DFT results

amorphous TiO2 with 4.1×10¹⁴ OH/cm², reaction O-H* + Hf(OtBu)4 → O-Hf(OtBu)3* + tBuOH (Hf(OtBu)4 = tetrakis(tert-butoxo)hafnium), 1.46 nm² cell, gas at 10 Pa | transition-state theory on ωB97M-V//r2SCAN+rVV10 (remark: not checked against measurements; an upper limit; one patch of a glass that a learned potential made; the path is probably at a poor site) | −k_B d ln k_des/d(1/T) of the gaseous product at 250 °C 0.70 eV | lg(k_des/s⁻¹) for gaseous product desorption, T = 250 °C 11.8
methylated amorphous SiO2 (a model of SiOCH), with 2.8 Si-CH3 and 1.4 OH per nm², reaction O-H* + Ru(EtCp)(dmpd) → O-Ru(EtCp)* + Hdmpd (Ru(EtCp)(dmpd) = (2,4-dimethylpentadienyl)(ethylcyclopentadienyl)ruthenium) at a full inhibitor layer of bis(dimethylamino)dimethylsilane (bound by SiMe2(NMe2)2 + H* → SiC4H12N* + C2H7N; 0.7 per nm²), 1.45 nm² cell, gas at 10 Pa | transition-state theory on rev-vdW-DF2//r2SCAN+rVV10 (remark: not checked against measurements; one patch of a glass that a learned potential made; the slab may have a lower form; with estimated vibrations) | −k_B d ln k_des/d(1/T) of the gaseous product at 250 °C 1.53 eV | lg(k_des/s⁻¹) for gaseous product desorption, T = 250 °C 5.0
β-Si3N4(0001) surface with 6.0 Cl atoms and 6.0 NH groups per nm², reaction Cl* + BuSH → SBu* + HCl (BuSH = butanethiol), 1.50 nm² cell, gas at 10 Pa | transition-state theory on rev-vdW-DF2//r2SCAN+rVV10 (remark: not checked against measurements) | −k_B d ln k_des/d(1/T) of the gaseous product at 250 °C 0.13 eV | lg(k_des/s⁻¹) for gaseous product desorption, T = 250 °C 12.9
amorphous MoO3 with 4.1 OH per nm² (a model of molybdenum's native oxide), reaction O-H* + Ru(EtCp)2 → O-Ru(EtCp)* + EtCpH (Ru(EtCp)2 = bis(ethylcyclopentadienyl)ruthenium), 1.46 nm² cell, gas at 10 Pa | transition-state theory on rev-vdW-DF2//r2SCAN+rVV10 (remark: not checked against measurements; one patch of a glass that a learned potential made) | −k_B d ln k_des/d(1/T) of the gaseous product at 250 °C 1.00 eV | lg(k_des/s⁻¹) for gaseous product desorption, T = 250 °C 9.1
amorphous HfO2 with 6.7×10¹⁴ OH/cm², reaction [C2H5O]* + HfCl4 → Cl* + [C2H5O]HfCl3 at a full inhibitor layer of ethanol (bound by EtOH + OH* → C2H5O* + H2O; 5.9 per nm²), less one molecule per cell,, 1.19 nm² cell, gas at 10 Pa | transition-state theory on optB88-vdW//r2SCAN+rVV10 (remark: not checked against measurements; in the adsorbed product the ligand only bridges to the surface; one patch of a glass that a learned potential made; the separated products may be too high; with estimated vibrations) | −k_B d ln k_des/d(1/T) of the gaseous product at 250 °C 1.12 eV | lg(k_des/s⁻¹) for gaseous product desorption, T = 250 °C 9.2
hydroxylated m-ZrO2(-111) with 4.5 bridging OH/nm², reaction C4H12NOSi* + H2O → C4H13NOSi + OH* at a full inhibitor layer of bis(dimethylamino)dimethylsilane (bound by SiMe2(NMe2)2 + H* → SiC4H12N* + C2H7N; 2.3 per nm²), 1.33 nm² cell, gas at 10 Pa | transition-state theory on ωB97M-V//r2SCAN+rVV10 (remark: r2SCAN+rVV10 missed its lab check on layers' densities and losses) | −k_B d ln k_des/d(1/T) of the gaseous product at 250 °C 1.41 eV | lg(k_des/s⁻¹) for gaseous product desorption, T = 250 °C 4.3
amorphous Al2O3 with 7.2×10¹⁴ OH/cm², reaction C2H5S* + H* → EtSH at a full inhibitor layer of ethanethiol (bound by EtSH + OH* → C2H5S* + H2O; 4.5 per nm²), 1.11 nm² cell | transition-state theory on r2SCAN+rVV10 (remark: this method missed its lab check on layers' densities and losses; one patch of a glass that a learned potential made; the slab has a lower form; with estimated vibrations) | −k_B d ln k_des/d(1/T) of the gaseous product at 250 °C 0.99 eV | base-10 logarithm of the Arrhenius A factor for release of the gaseous product from the surface, in s⁻¹, at 250 °C 17.3 | lg(k_des/s⁻¹) for gaseous product desorption, T = 250 °C 7.7
bare Mo(110), reaction [C5H13O2Si]* + Mo(CO)6 → [C5H13O2Si]Mo(CO)5* + CO at a full inhibitor layer of trimethoxy(propyl)silane (bound by Si(nPr)(OMe)3 → SiC5H13O2* + CH2O* + ½ H2; 2.0 per nm²), 1.54 nm² cell, gas at 10 Pa | transition-state theory on rev-vdW-DF2//r2SCAN+rVV10 (remark: not checked against measurements; with estimated vibrations) | −k_B d ln k_des/d(1/T) of the gaseous product at 250 °C 1.92 eV | lg(k_des/s⁻¹) for gaseous product desorption, T = 250 °C -0.9
bare Cu(111) slab, reaction C6H4N3* + H2 → benzotriazole + H* at a full inhibitor layer of benzotriazole (bound by benzotriazole → C6H4N3* + ½ H2; 4.7 per nm²), 1.48 nm² cell, gas at 10 Pa | transition-state theory on rev-vdW-DF2//r2SCAN+rVV10 (remark: r2SCAN+rVV10 missed its lab check on layers' densities and losses; other bonds change too) | −k_B d ln k_des/d(1/T) of the gaseous product at 250 °C 1.03 eV | lg(k_des/s⁻¹) for gaseous product desorption, T = 250 °C 8.3
Si(100)-(2×1), with one H on each dimer atom, reaction Si-H* + Hf(MeCp)2Me2 → Si-Hf(MeCp)2Me* + CH4 (Hf(MeCp)2Me2 = dimethylbis(methylcyclopentadienyl)hafnium), 1.18 nm² cell, gas at 10 Pa | transition-state theory on optB88-vdW//r2SCAN+rVV10 (remark: not checked against measurements) | −k_B d ln k_des/d(1/T) of the gaseous product at 250 °C 0.15 eV | lg(k_des/s⁻¹) for gaseous product desorption, T = 250 °C 11.0
amorphous Ta2O5 with 4.7×10¹⁴ OH/cm², reaction O-H* + MoOF4 → O-MoOF3* + HF, 1.27 nm² cell, gas at 10 Pa | transition-state theory on optB88-vdW//r2SCAN+rVV10 (remark: not checked against measurements; one patch of a glass that a learned potential made; the slab has a lower form; with estimated vibrations) | −k_B d ln k_des/d(1/T) of the gaseous product at 250 °C 0.63 eV | lg(k_des/s⁻¹) for gaseous product desorption, T = 250 °C 11.3
Cu2O(100) with 5.6 bridging OH per nm² (a model of copper's native oxide), carrying the product of O-H* + MoCl5 → O-MoCl4* + HCl, reaction MoCl4* + H2 → MoHCl3* + HCl, 1.43 nm² cell, gas at 10 Pa | transition-state theory on optB88-vdW//r2SCAN+rVV10 (remark: not checked against measurements) | −k_B d ln k_des/d(1/T) of the gaseous product at 250 °C 0.25 eV | lg(k_des/s⁻¹) for gaseous product desorption, T = 250 °C 12.4
model ruthenium native oxide, disordered RuO2 on Ru(0001), OH density 3.8 per nm², reaction O-H* + SiMe3(NMe2) → O-SiMe3* + HNMe2 (SiMe3(NMe2) = (dimethylamino)trimethylsilane), 1.57 nm² cell, gas at 10 Pa | transition-state theory on optB88-vdW//r2SCAN+rVV10 (remark: not checked against measurements; its electronic state is in doubt; one patch of a glass that a learned potential made; other bonds change too; with estimated vibrations) | −k_B d ln k_des/d(1/T) of the gaseous product at 250 °C 1.35 eV | lg(k_des/s⁻¹) for gaseous product desorption, T = 250 °C 5.4
wurtzite CoO(0001) with 5.7 bridging OH per nm² (a model of cobalt's native oxide), reaction C6H6N* + H* → aniline at a full inhibitor layer of aniline (bound by aniline + OH* → C6H6N* + H2O; 3.6 per nm²), 1.40 nm² cell | transition-state theory on HSE06-D3(BJ)//r2SCAN+rVV10 (remark: r2SCAN+rVV10 missed its lab check on layers' densities and losses; other bonds change too) | −k_B d ln k_des/d(1/T) of the gaseous product at 250 °C 1.47 eV | lg(k_des/s⁻¹) for gaseous product desorption, T = 250 °C 4.0
amorphous InGaZnO4 with 6.9×10¹⁴ OH/cm², reaction O-H* + SiMe3(NMe2) → O-SiMe3* + HNMe2 (SiMe3(NMe2) = (dimethylamino)trimethylsilane), 1.16 nm² cell, gas at 10 Pa | transition-state theory on rev-vdW-DF2//r2SCAN+rVV10 (remark: not checked against measurements; one patch of a glass that a learned potential made; the slab has a lower form) | −k_B d ln k_des/d(1/T) of the gaseous product at 250 °C 0.38 eV | lg(k_des/s⁻¹) for gaseous product desorption, T = 250 °C 12.2
hydroxylated w-ZnO(0001) with 5.6 bridging OH nm⁻², reaction OH* + BuSH → SBu* + H2O (BuSH = butanethiol), 1.08 nm² cell, gas at 10 Pa | transition-state theory on r2SCAN+rVV10 (remark: not checked against measurements; an upper limit; the polar slab has an unscreened field; with estimated vibrations) | −k_B d ln k_des/d(1/T) of the gaseous product at 250 °C 1.11 eV | base-10 logarithm of the Arrhenius A factor for release of the gaseous product from the surface, in s⁻¹, at 250 °C 15.8 | lg(k_des/s⁻¹) for gaseous product desorption, T = 250 °C 5.1